{"formula": "ordered Ga0.125Al0.875N", "sg": "Pmm2", "case": "neutral Al vacancy (V_Al) (site 4 of 5), 32-atom supercell", "xc": "PBEsol", "remark": "doubtful: the moment doesn't fit the electron count, so bands are partly filled on this k-mesh", "total spin magnetic moment of the cell [μB]": 2.5, "largest local magnetic moment (spin contribution) [μB]": 0.438}